DFT results

Experimentally, NbB2 (P6/mmm) has a band gap of 0 eV (AlB2 type, a metal, no gap). Calculations on AlB2-type niobium diboride with hybrid DFT (HSE06) yield a calculated band gap of 0.00 eV. With DD-r2SCANH, we obtain for SnP2O6F2 (P-3) a calculated band gap of 9.37 eV.